Computed values

1. wurtzite GaN alloyed with Be and Zr at 4.17% and 4.17% of the cation sites, respectively, no applied stress, one SQS realization with cell contents Ga$_{44}$Be$_2$Zr$_2$N$_{48}$: DFT (PBEsol) (remark: the same calculation in r2SCAN+rVV10 missed its lab check) optical permittivity perpendicular to c 5.96, optical permittivity along c 6.16
2. wurtzite Zn$_{0.67}$Mg$_{0.33}$O with lanthanum substituted on 4.17% of cation sites and a compensating cation-vacancy concentration of 2.08% of cation sites, no applied stress, one SQS realization with cell contents Zn$_{29}$Mg$_{16}$La$_2$O$_{48}$: DFT (PBEsol) (remark: the same calculation in r2SCAN+rVV10 missed its lab check) optical permittivity perpendicular to c 4.06, optical permittivity along c 4.15
3. wurtzite ZnO with aluminum substituted on 4.17% of cation sites and a compensating cation-vacancy concentration of 2.08% of cation sites, no applied stress, one SQS realization with cell contents Zn$_{45}$Al$_2$O$_{48}$: r2SCAN meta-GGA (remark: the same calculation in r2SCAN+rVV10 missed its lab check) optical permittivity perpendicular to c 4.17, optical permittivity along c 4.24
4. wurtzite GaN with Be on 4.17% of the cation sites and Si on 4.17% of the cation sites, stress-free, one quasi-random Ga44Be2Si2N48 cell: DFT-LDA (remark: the same calculation in r2SCAN+rVV10 missed its lab check) optical permittivity perpendicular to c 5.55, optical permittivity along c 5.73
5. wurtzite GaN alloyed with Sr and Zr at 8.33% and 8.33% of the cation sites, respectively, no applied stress, one SQS realization with cell contents Ga$_{40}$Sr$_4$Zr$_4$N$_{48}$: HSE06 hybrid DFT (remark: the same calculation in r2SCAN+rVV10 missed its lab check) optical permittivity perpendicular to c 5.43, optical permittivity along c 5.59
6. wurtzite GaN with Zn on 8.33% of the cation sites and Zr on 8.33% of the cation sites, (0001) film at +2% biaxial strain, one quasi-random Ga40Zn4Zr4N48 cell: r2SCAN meta-GGA (remark: the same calculation in r2SCAN+rVV10 missed its lab check) optical permittivity perpendicular to c 5.89, optical permittivity along c 5.99
7. wurtzite GaN with Ca on 4.17% of the cation sites and Ge on 4.17% of the cation sites, stress-free, one quasi-random Ga44Ca2Ge2N48 cell: r²SCAN+rVV10 (remark: this method missed its lab check) optical permittivity perpendicular to c 5.44, optical permittivity along c 5.58